- monoclinic MgInSn₄ [C2/m, #12]: DFT-r2SCAN elastic constant C44 8.0 GPa, elastic constant C55 22.2 GPa, elastic constant C66 17.4 GPa, elastic constant C15 9.3 GPa, elastic constant C25 -6.8 GPa, elastic constant C35 -1.5 GPa
- monoclinic Sr₂PaScSb₄ [P2/m, #10]: r2SCAN shifted to the HSE06 gap with spin–orbit coupling 589 nm refractive index along an indicatrix axis inclined at 4° to a 3.19, b-axis refractive index at 589 nm 3.50, refractive index (589 nm, nearly ⊥ ab plane) 3.15
- triclinic C₈H₁₀N₄O₅ [P1̄, #2]: r2SCAN+rVV10 shear modulus of elasticity 7.0 GPa, modulus of elasticity 18.9 GPa, Poisson coefficient 0.34, calculated density 1.66 g cm⁻³, bulk modulus 18.5 GPa, universal anisotropy index A^U 1.4
- monoclinic La₂Fe₂O₅S₂ [C2/m, #12]: DFT-r2SCAN effective electron mass at 8° to the c direction 0.47 m₀, electron effective mass along b 1.7 m₀, m_e* (8° from a*) 2.9 m₀